Calculated properties

RPBE on r²SCAN geometries run on Zn [No. 194], shear displacement of 1/3[-12-10] across the (10-11) slip plane (remark: not checked against measurements) finished: γ_usf with in-plane atomic positions held fixed and relaxation along the plane normal = 380 mJ/m²
DFT-r2SCAN run on Cu3Au [No. 221], shear displacement of 1/2[1-10] across the (111) slip plane, d = 2.16 Å between the atomic planes on either side of the cut (remark: not checked against measurements) finished: unstable stacking energy, atoms relaxed laterally as well as along the fault normal = 295 mJ/m², fractional slip displacement at the energy maximum, with lateral as well as normal relaxation = 0.73
PBEsol on r²SCAN geometries run on GaAs [No. 216], shear displacement of 1/2[1-10] across the (111) slip plane, shuffle-type slip, 10×10²⁰ e⁻/cm³ of free carriers (remark: not checked against measurements) finished: γ_usf with in-plane atomic positions held fixed and relaxation along the plane normal = 868 mJ/m²
HSE06 on r²SCAN geometries run on AlN [F-43m], slip by 1/2[1-10] on (110) (remark: not checked against measurements) finished: γ_usf with in-plane atomic positions held fixed and relaxation along the plane normal = 3471 mJ/m²
PBEsol on r²SCAN geometries run on Pd [No. 225], shear displacement of 1/6[11-2] across the (111) slip plane, in-plane biaxial strain of +2% (positive = tensile) (remark: not checked against measurements) finished: γ_usf with in-plane atomic positions held fixed and relaxation along the plane normal = 289 mJ/m², γ-surface energy at the full slip vector, atoms relaxed only perpendicular to the slip plane = 183 mJ/m²
DFT-r2SCAN run on ZnS [No. 186], shear displacement of 1/3[1-100] across the (0001) slip plane, glide-set slip (remark: not checked against measurements) finished: γ_usf with in-plane atomic positions held fixed and relaxation along the plane normal = 770 mJ/m², fractional slip displacement at the energy maximum, relaxed only along the plane normal = 0.5, peak restoring shear stress from the GSFE curve, normal-only relaxation = 11.68 GPa, γ-surface energy at the full slip vector, atoms relaxed only perpendicular to the slip plane = -13.5 mJ/m²
DFT-r2SCAN run on NiSi [No. 62], slip on (001) with slip vector [010], interplanar spacing at the slip plane 0.93 Å, lattice parameters b < a < c (remark: not checked against measurements) finished: γ_usf with in-plane atomic positions held fixed and relaxation along the plane normal = 2021 mJ/m², fractional slip displacement at the energy maximum, relaxed only along the plane normal = 0.5, peak restoring shear stress from the GSFE curve, normal-only relaxation = 22.01 GPa
RPBE on r²SCAN geometries run on Os [No. 194], shear displacement of 1/3[1-100] across the (0001) slip plane, in-plane biaxial strain of +2% (positive = tensile) (remark: not checked against measurements) finished: γ_usf with in-plane atomic positions held fixed and relaxation along the plane normal = 1258 mJ/m², γ-surface energy at the full slip vector, atoms relaxed only perpendicular to the slip plane = 807 mJ/m²
LDA on r²SCAN geometries run on Ge [No. 227], shear displacement of 1/2[1-10] across the (111) slip plane, shuffle-set slip (remark: not checked against measurements) finished: γ_usf with in-plane atomic positions held fixed and relaxation along the plane normal = 1249 mJ/m²
LDA on r²SCAN geometries run on SiC [F-43m], slip by 1/2[1-10] on (111), in the shuffle set, under 2% tensile biaxial strain in the plane (remark: not checked against measurements) finished: unstable stacking energy, atoms relaxed laterally as well as along the fault normal = 3542 mJ/m²
LDA on r²SCAN geometries run on TiB2 [P6/mmm], slip by 1/3[11-20] on (0001), between atomic planes 1.61 Å apart (remark: not checked against measurements) finished: γ_usf with in-plane atomic positions held fixed and relaxation along the plane normal = 4128 mJ/m²
PBEsol on r²SCAN geometries run on Al [Fm-3m], slip by 1/2[110] on (001) (remark: not checked against measurements) finished: γ_usf with in-plane atomic positions held fixed and relaxation along the plane normal = 395 mJ/m²
PBEsol on r²SCAN geometries run on C [No. 227], shear displacement of 1/2[1-10] across the (111) slip plane, shuffle set, free-hole concentration of 10×10²⁰ cm⁻³ (remark: not checked against measurements) finished: unstable stacking energy, atoms relaxed laterally as well as along the fault normal = 8732 mJ/m²
LDA on r²SCAN geometries run on BeSe [No. 216], shear displacement of 1/2[1-10] across the (110) slip plane (remark: not checked against measurements; the true top may lie between two points) finished: unstable stacking energy, atoms relaxed laterally as well as along the fault normal = 1395 mJ/m²
RPBE on r²SCAN geometries run on TaSi2 [No. 180], slip on (01-10) with slip vector [0001], d = 0.66 Å between the atomic planes on either side of the cut (remark: not checked against measurements) finished: γ_usf with in-plane atomic positions held fixed and relaxation along the plane normal = 2802 mJ/m²
DFT-r2SCAN run on WC [P-6m2], slip by 1/3[2-1-10] on (01-11) (remark: not checked against measurements) finished: γ_usf with in-plane atomic positions held fixed and relaxation along the plane normal = 3619 mJ/m², fractional slip displacement at the energy maximum, relaxed only along the plane normal = 0.5, peak restoring shear stress from the GSFE curve, normal-only relaxation = 41.83 GPa
DFT-r2SCAN run on ZnSe [F-43m], slip by 1/2[1-10] on (111), in the shuffle set (remark: not checked against measurements) finished: γ_usf with in-plane atomic positions held fixed and relaxation along the plane normal = 866 mJ/m², fractional slip displacement at the energy maximum, relaxed only along the plane normal = 0.5, peak restoring shear stress from the GSFE curve, normal-only relaxation = 7.25 GPa
HSE06 on r²SCAN geometries run on AlAs [F-43m], slip by 1/6[11-2] on (111), in the glide set, under 2% compressive biaxial strain in the plane (remark: not checked against measurements) finished: γ_usf with in-plane atomic positions held fixed and relaxation along the plane normal = 1460 mJ/m², γ-surface energy at the full slip vector, atoms relaxed only perpendicular to the slip plane = 14.2 mJ/m²
PBEsol on r²SCAN geometries run on CdTe [F-43m], slip by 1/2[1-10] on (110) (remark: not checked against measurements) finished: unstable stacking energy, atoms relaxed laterally as well as along the fault normal = 482 mJ/m²
HSE06 on r²SCAN geometries run on BeO [No. 186], shear displacement of 1/3[1-100] across the (0001) slip plane, glide set, 3% normal compression of the slip plane, enthalpy-type fault energy at the fixed normal stress this strain produces (remark: not checked against measurements) finished: γ_usf with in-plane atomic positions held fixed and relaxation along the plane normal = 1913 mJ/m², γ-surface energy at the full slip vector, atoms relaxed only perpendicular to the slip plane = 114 mJ/m²
LDA on r²SCAN geometries run on BN [F-43m], slip by 1/2[1-10] on (111), in the shuffle set, with 10×10²⁰ free holes per cm³ (remark: not checked against measurements) finished: γ_usf with in-plane atomic positions held fixed and relaxation along the plane normal = 7133 mJ/m²
PBEsol on r²SCAN geometries run on ZnTe [No. 216], shear displacement of 1/2[1-10] across the (110) slip plane (remark: not checked against measurements) finished: γ_usf with in-plane atomic positions held fixed and relaxation along the plane normal = 869 mJ/m²
HSE06 on r²SCAN geometries run on GaP [No. 216], shear displacement of 1/2[1-10] across the (111) slip plane, shuffle set, 3% tensile strain normal to the slip plane, including work against the constant normal stress (remark: not checked against measurements) finished: γ_usf with in-plane atomic positions held fixed and relaxation along the plane normal = 1548 mJ/m²
PBEsol on r²SCAN geometries run on CuBe [Pm-3m], slip by 1/2[1-11] on (110) (remark: not checked against measurements) finished: unstable stacking energy, atoms relaxed laterally as well as along the fault normal = 723 mJ/m²
DFT-r2SCAN run on InSb [No. 216], shear displacement of 1/2[1-10] across the (111) slip plane, shuffle set, 3% compressive strain normal to the slip plane, including work against the constant normal stress (remark: not checked against measurements) finished: unstable stacking energy, atoms relaxed laterally as well as along the fault normal = 629 mJ/m², fractional slip displacement at the energy maximum, with lateral as well as normal relaxation = 0.5
PBEsol on r²SCAN geometries run on RuSi [No. 221], slip on (100) with slip vector [001] (remark: not checked against measurements) finished: γ_usf with in-plane atomic positions held fixed and relaxation along the plane normal = 1402 mJ/m²
DFT-r2SCAN run on Cu [No. 225], shear displacement of 1/6[11-2] across the (111) slip plane (remark: not checked against measurements) finished: γ_usf with in-plane atomic positions held fixed and relaxation along the plane normal = 187 mJ/m², fractional slip displacement at the energy maximum, relaxed only along the plane normal = 0.53, peak restoring shear stress from the GSFE curve, normal-only relaxation = 3.80 GPa, γ-surface energy at the full slip vector, atoms relaxed only perpendicular to the slip plane = 48.4 mJ/m²
PBEsol on r²SCAN geometries run on BAs [No. 216], shear displacement of 1/2[1-10] across the (111) slip plane, shuffle set, free-hole concentration of 10×10²⁰ cm⁻³ (remark: not checked against measurements) finished: γ_usf with in-plane atomic positions held fixed and relaxation along the plane normal = 2888 mJ/m²
LDA on r²SCAN geometries run on CdSe [F-43m], slip by 1/6[11-2] on (111), in the glide set, beside an intrinsic fault, as in twinning (remark: not checked against measurements) finished: unstable stacking fault energy γ_usf relative to the perfect crystal, relaxed only along the fault normal = 672 mJ/m², generalised planar fault energy at full slip, measured from the fault-free crystal, with relaxation restricted to the normal direction = 9.2 mJ/m²
PBEsol on r²SCAN geometries run on Al3Sc [Pm-3m], slip by 1/2[1-10] on (111), between atomic planes 2.34 Å apart, under 2% tensile biaxial strain in the plane (remark: not checked against measurements) finished: γ_usf with in-plane atomic positions held fixed and relaxation along the plane normal = 962 mJ/m², γ-surface energy at the full slip vector, atoms relaxed only perpendicular to the slip plane = 564 mJ/m²
LDA on r²SCAN geometries run on HfB2 [No. 191], shear displacement of 1/3[11-20] across the (0001) slip plane, d = 1.74 Å between the atomic planes on either side of the cut (remark: not checked against measurements) finished: γ_usf with in-plane atomic positions held fixed and relaxation along the plane normal = 3835 mJ/m²
LDA on r²SCAN geometries run on CoSi2 [No. 225], slip on (001) with slip vector [100], interlayer gap 1.29 Å at the cut, pre-compressed by 3% along the slip-plane normal, stress held constant and its work counted (remark: not checked against measurements) finished: unstable stacking energy, atoms relaxed laterally as well as along the fault normal = 2202 mJ/m²